Calculated properties

formula; space group; functional; result
TlCu(SeO4)(OH); P21/m, no. 11; r2SCAN; "Pugh's ductility index (B/G) 2.17; longitudinal elastic wave velocity (vl) 2.99 km/s; transverse elastic wave velocity vt 1.60 km/s; average sound velocity 1.79 km/s; Debye temp. 222 K; minimum phonon thermal conductivity 0.60 W/mK"
PdZnAl; I4mm, no. 107; r2SCAN; "volume-normalized absorption cross section of a small nanosphere in water (400–700 nm) 18 μm²/μm³; volume-normalized absorption cross section of a small nanosphere in water (700–1350 nm) 5.2 μm²/μm³"